First-principles data

[DD-PBE0 on r2SCAN geometries] single interstitial Ir atom in a-Ta2O5, q = +3 e, Fermi level in mid-gap, arithmetic mean over the global-minimum sites of the cells (remark: not checked against measurements; a learned potential made the glass): dissolution energy with respect to a free Ir atom = -5.05 eV
[PBEsol on rescaled r2SCAN geometries] ZrSi2 in Cmcm, orthorhombic, chlorine interstitial defect, preferred site, Cl from HCl with H2 evolution (remark: not checked against measurements): solution energy E_sol excluding zero-point energy = 4.79 eV, impurity solution energy after r2SCAN zero-point correction = 4.79 eV
[r2SCAN+rVV10 on rescaled r2SCAN geometries] Nb4N3 in I4/mmm, Cl trapped at a vacancy of Nb, the lowest of the inequivalent Nb sites, Cl next to 5 Nb and 8 N, including the vacancy's formation, Cl taken from Cl2 gas, removed Nb referred to the pure element (remark: not checked against measurements): solution energy E_sol excluding zero-point energy = 1.36 eV, impurity solution energy after r2SCAN zero-point correction = 1.40 eV
[optB86b-vdW on r2SCAN geometries] ZrB2 in P6/mmm, hexagonal, substitutional sodium on the zirconium site, Δμ_i ≤ 0 and vacancy E_f ≥ 0 as the only bounds on the rich limits, no limits from other compounds (remark: not checked against measurements; may not be converged with the cell's size): Na impurity formation energy in the Zr-rich limit, referenced to bulk Na = 4.29 eV, Na impurity formation energy in the B-rich limit, referenced to bulk Na = 1.13 eV
[PBEsol on r2SCAN geometries] single interstitial Nb atom in a-Si3N4, q = +3 e, Fermi level in mid-gap, arithmetic mean over the global-minimum sites of the cells (remark: not checked against measurements; a learned potential made the glass; the guest binds to a flaw of the glass in some cells; this method may prefer other sites): solution energy referenced to bulk Nb = 2.94 eV, dissolution energy with respect to a free Nb atom = -4.77 eV
[r²SCAN] V2AlC in P6_3/mmc, hexagonal, cadmium interstitial defect (remark: not checked against measurements; it pushes an atom of Al off its site): solution energy of Cd relative to bulk Cd = 4.82 eV
[r²SCAN] single interstitial Ni atom in a-Al2SiO5, charge state 0, ground-state site in each structural model, averaged over models (remark: not checked against measurements; a learned potential made the glass): solution energy referenced to bulk Ni = 2.36 eV, dissolution energy with respect to a free Ni atom = -2.23 eV
[r2SCAN+rVV10 on rescaled r2SCAN geometries] Ta2N in P-31m, trigonal, bound He–vacancy pair, with the vacancy on the N site,, minimum-energy N site, He bound to 3 Ta, vacancy formation energy included, chemical potentials from He gas and the pure element for N (remark: not checked against measurements): solution energy E_sol excluding zero-point energy = 7.07 eV, impurity solution energy after r2SCAN zero-point correction = 7.18 eV